First-principles data

We ran PBEsol on HSE06 geometries on Sr on Hf's site next to Sr on Hf's site in HfZrO4 (space group Pc) (polar orthorhombic phase, Hf and Zr in alternate (001) planes, charge -1, spin 1/2, about C1 symmetry, nucleus: Sr with 8 O at 2.34 to 3.08 Å, part of the defect, 3.51 Å from the atom with the most spin) (remark: this charge is never the stable one; the isotropic part lacks core polarization) and found that its ⁸⁷Sr Fermi contact constant a is -0.13 MHz and its dipolar hyperfine coupling constant T of ⁸⁷Sr (A∥ = a_iso + 2T) is -0.08 MHz. When an yttrium–strontium defect pair (Y_La–Sr_La) in A-type lanthanum oxide (charge 0, spin 1/2, about C1 symmetry, nucleus: Sr with 7 O at 2.42 to 2.88 Å, part of the defect, 2.72 Å from the atom with the most spin) is calculated with DD-PBE0 on HSE06 geometries (remark: a lower, rearranged state exists; the isotropic part lacks core polarization), the ⁸⁷Sr Fermi contact constant a is 6.69 MHz and the dipolar hyperfine coupling constant T of ⁸⁷Sr (A∥ = a_iso + 2T) is 0.40 MHz.